Within r2SCAN on rescaled PBEsol geometries, (0001) cleavage through a layer of substitutional Ga on Co sites in Co in P63/mmc (4.78 Ga per nm² or 1 per 4 primitive cells of the plane, neutral cell, cut between atomic planes 1.98 Å apart) (remark: the same calculation in PBEsol missed its lab check) is found to have a change in the relaxed work of separation per Ga atom (its segregation energy from the crystal to the new surface, negative if it embrittles) of -0.97 eV and a relative change in the relaxed work of separation (from the pure crystal's) of -16.8 %.
Within PBEsol on rescaled r2SCAN geometries, (111) cleavage through a layer of substitutional Ga on Cu sites in Cu in Fm-3m (4.52 Ga per nm² or 1 per 4 primitive cells of the plane, neutral cell, cut between atomic planes 2.06 Å apart) (remark: the same calculation in r2SCAN missed its lab check) is found to have a change in the relaxed work of separation per Ga atom (its segregation energy from the crystal to the new surface, negative if it embrittles) of -0.53 eV and a relative change in the relaxed work of separation (from the pure crystal's) of -11.8 %.
(10-10) cleavage through a layer of substitutional Ga on Al sites in AlN in P63mc (wurtzite structure, 1.62 Ga per nm² or 1 per 4 primitive cells of the plane, neutral cell, cut between atomic planes 1.79 Å apart, with Al and N outermost on both sides) was studied in DFT-r2SCAN (remark: not checked against measurements; may depend on the slab's thickness), where its change in the relaxed work of separation per Ga atom (its segregation energy from the crystal to the new surface, negative if it embrittles) equals -0.30 eV, its relative change in the relaxed work of separation (from the pure crystal's) equals -1.6 % and its relaxed work of separation (both faces together) equals 4.77 J/m².